Computed values

crystal	symmetry	case	method	remark	result
MgLaAgSi2	I-4m2	(100) surface, 8.5 Å film	r2SCAN+SOC	-	work function 3.69 eV
CaUO4	R-3m, rhombohedral	neutral fluorine in an interstitial position, 24-atom cell, from the pure elements	r2SCAN meta-GGA	doubtful: the cell isn't fully relaxed	formation energy 0.31 eV
Nb2CoAl3	P63/mmc	(10-10) surface, 4.4 Å film	PBEsol+SOC	-	density of states within about 0.2 eV of the Fermi level 0.872 states/eV per atom; largest spin moment on one atom 0.471 μB; largest orbital moment on one atom, in size 0.041 μB
PdRb2I6	I4/m, tetragonal	(101) surface, 6.3 Å film	HSE06 hybrid DFT	-	mean distance to the nearest neighbour 2.923 Å; distance between the film's outermost nuclei 3.219 Å; shortest distance between two atoms 2.685 Å